Simulation summary

At the rev-vdW-DF2 level, the decomposition of adsorbed CH₃CHC to adsorbed CH₂CHC and adsorbed H on silicon-terminated TiSi(210) (indexed with b < c < a) shows a C-H distance in the transition state (breaking bond) of 1.67 Å, a magnitude of the transition state's imaginary frequency (rigid slab) of 551 cm-1, a net Bader charge on the adsorbate in the transition state of -1.73 e and a zero-point correction to the forward barrier of -0.14 eV.
At the PBE0-D3(BJ)//ωB97X-D3(BJ) level, the gas-phase oxidative addition Rh(hfac)(CO) + NH3 → RhH(hfac)(NH2)(CO) (hfac: hexafluoroacetylacetonate) (remark: the same calculation in ωB97M-V missed its lab check on activation energies) shows an activation enthalpy at 298 K (from separated reactants, singlet path) of -12.3 kJ/mol.
At the transition-state theory on r²SCAN+rVV10 level, the reaction [C6H5N]H* + TaCl5 → [C6H5N]TaCl4* + HCl at a full inhibitor layer of aniline (bound by aniline → C6H6N* + ½ H2; 2.6 per nm²) on clean Mo(110) surface (supercell area 1.54 nm², p_gas = 10 Pa) (remark: not checked against measurements; with estimated vibrations) shows a Arrhenius activation energy of the reaction from the adsorbed state (400 °C) of 1.26 eV, a log10 of the prefactor of the reaction from the adsorbed state in s⁻¹ (400 °C) of 13.2, a log10 of the rate constant of the reaction from the adsorbed state in s⁻¹ (400 °C) of 3.8, a log10 of the reverse rate constant in s⁻¹ (400 °C) of 8.5, a Arrhenius activation energy of desorption of the gaseous product (400 °C) of 0.39 eV and a log10 of the prefactor of desorption of the gaseous product in s⁻¹ (400 °C) of 15.2.
According to HSE06, oxygen vacancy (V_O) close to the interface between amorphous HfO₂ and amorphous Al₂O₃ (site in the amorphous Al₂O₃ film, 4.2 Å off interface 2, CN = 3 (Al)) (remark: one site in one model) has a net spin moment (charge state +2) of 0.00 μB and a shortest distance across the vacancy, Al-Al (charge state +2) of 3.21 Å.
According to HSE06, substitutional Ni in diamond cubic silicon (charge -1, spin 1/2, about Cs symmetry, nucleus: Si with 4 Si at 2.35 to 2.40 Å, 3.64 Å from the atom with the most spin, mean of 4 alike) (remark: not the lowest state that a search found; the ground state is unsure; the isotropic part lacks core polarization) has an isotropic ²⁹Si hyperfine coupling a of -19.3 MHz and an axial ²⁹Si hyperfine coupling b (A∥ = a + 2b) of -2.18 MHz.
According to HSE06 on r²SCAN geometries, an O atom (bonded to 1 Ga and 2 Zn; 2.91 Å from the defect) at an O vacancy (charge 0; the missing O was bonded to 1 Ga and 3 Zn; nearest metals Ga at 1.6 Å, Zn at 1.8 Å, Zn at 2.5 Å, Zn at 2.7 Å and Ga at 3.6 Å) in amorphous oxide of Ga and Zn in the atomic ratio 1:1 (remark: such values missed their lab check; a learned potential made the glass) has a quadrupole coupling C_Q of ¹⁷O of 5.62 MHz.
At the r2SCAN level, an O atom (bonded to 4 In; 3.55 Å from the defect) at interstitial H (charge -1; as a hydroxyl; nearest metals In at 2.6 Å, In at 2.6 Å, In at 2.8 Å, In at 2.9 Å and In at 3.0 Å) in amorphous In2O3 (remark: not checked against measurements; a learned potential made the glass; it may ionize in a larger cell; metals trap two of the electrons, and in HSE06 such forms are almost never as stable as charge +1; includes a lasting rearrangement of the glass; without the cell's charged background, about 0.2 eV higher per unit of positive charge; with the core hole its sign may differ) shows an initial-state O 1s binding-energy shift (relative to its element's mean in the defect-free film) of 0.42 eV and an initial-state O 1s binding-energy shift (relative to the same atom without the defect) of -0.03 eV.
According to ωB97M-V//ωB97X-D3(BJ), gaseous Mo(CO)3(PF3)⁻ (anion of: tricarbonyl(trifluorophosphine)molybdenum) has a ground-state spin multiplicity of 2.
At the LAK on r²SCAN geometries level, a Zn atom (bonded to 5 O at 1.98 to 2.17 Å) in amorphous oxide of In and Zn in the atomic ratio 5:1 (undefected host, quenched structure no. 2) (remark: such values missed their lab check; a learned potential made the glass) shows a quadrupole coupling C_Q of ⁶⁷Zn of -10.1 MHz.
According to r²SCAN molecular dynamics, the recoil ejection of SiF2 from the surface of (100) face of Si₀.₅Ge₀.₅, 2×1 reconstructed and covered with one hydrogen per dimer atom, after gaining 1.6 HF units per square nanometer (kick along the outward normal to the group SiF2 as a whole, which has 1 Si-Si and 1 Si-Ge bonds to the surface and whose Si lies 1.45 Å below the highest atom, 1.22 nm² cell at 0 K, one trajectory after a recoil of 4.909 eV) has a gain in potential energy (at 464.8 fs) of 3.93 eV.
At the ωB97M-V//PBE0-D3(BJ) level, the gas-phase reaction SiCl3(NHMe) → SiHCl3 + HN=CH2 (remark: not checked against measurements) shows a reaction enthalpy at 298 K of 183.9 kJ/mol, a Gibbs energy of reaction at 298 K and 1 bar of 140 kJ/mol, a Gibbs energy of reaction at 500 K and 1 bar of 109 kJ/mol and a Gibbs energy of reaction at 700 K and 1 bar of 79 kJ/mol.
At the detailed balance with unit sticking on r²SCAN+rVV10//rev-vdW-DF2 level, HCl on tetragonal WSi₂(112) with Si termination (remark: the same calculation in rev-vdW-DF2 missed its lab check on binding energies) shows a log10 of the desorption rate constant in s⁻¹ (200 °C) of 11.3, a log10 of the desorption rate constant in s⁻¹ (300 °C) of 11.7 and a log10 of the desorption rate constant in s⁻¹ (400 °C) of 12.0.